According to r2SCAN meta-GGA, monoclinic Cu2ZrGeO6 (C2/c, monoclinic) has a cell volume per atom of 12.2 Å³/atom.